Q: What does PBEsol give for W₂CO(112̄0) [P3m1] (5.9 Å film)?
A: The mean nearest-neighbour distance is 1.962 Å, the film thickness (nucleus to nucleus) is 4.752 Å and the shortest interatomic distance is 1.885 Å.

Q: What does PBE give for hcp cadmium(101̄1) [P6₃/mmc] (9.5 Å film)?
A: The mean nearest-neighbour distance is 3.004 Å and the shortest interatomic distance is 3.004 Å.